Computed values

orthorhombic ZrTi7N4 in Amm2, orthorhombic, (010) slab, 10.5 Å film / revPBE / vacuum work function 2.79 eV